Simulation summary

r²SCAN run on Ga3Y2La3O12 in Ia-3d, No. 230 finished: average on-site harmonic force constant for lanthanum = 186 N/m, average on-site harmonic force constant for yttrium = 265 N/m, average on-site harmonic force constant for gallium = 332 N/m, average on-site harmonic force constant for oxygen = 179 N/m
r²SCAN run on La3Cu3Sb4 in I-43d finished: La root mean square displacement (1D RMSD) at 0 K = 0.036 Å, Cu root mean square displacement (1D RMSD) at 0 K = 0.047 Å, Sb root mean square displacement (1D RMSD) at 0 K = 0.036 Å